Simulation summary

Formula, Space group, Functional, Calculated band gap [eV]
Cs3S5, P1, HSE06, 2.46
RbNaO2, P63/mmc, HSE06, 3.25